DFT results

CuNiSi2Y (100) (No. 119), 5.9 Å film by r2SCAN -> E_vac − E_F 4.3 eV
YRuSi (Pnma), (010) surface, 4.3 Å film by BEEF-vdW -> density of states within about 0.2 eV of the Fermi energy 0.612 states/eV per atom
InMgPt (100) (No. 107), 8.7 Å film by r2SCAN+SOC -> density of states within about 0.2 eV of the Fermi energy 0.326 states/eV per atom
SrMgRh2Ge2 (P4mm), neutral Rh vacancy, 24-atom cell by r2SCAN -> mean radial displacement of the defect's first coordination shell (positive outward) -0.187 Å, displacement d_max of the most displaced host atom 0.239 Å